DFT results

With the study of a defect (r2SCAN, against HSE06's band edges, with one trapped carrier's self-interaction removed), we obtain for a vacancy on the O sublattice (V_O) in NbLaO4 in P21/c a mid-gap formation energy of an O vacancy at the oxygen-poor limit of -1.22 eV.

With the study of a defect (r2SCAN, against HSE06's band edges), we obtain for a vacancy on the O sublattice (V_O) in orthorhombic perovskite AlScO3 a mid-gap formation energy of an O vacancy at the oxygen-poor limit of 0.77 eV.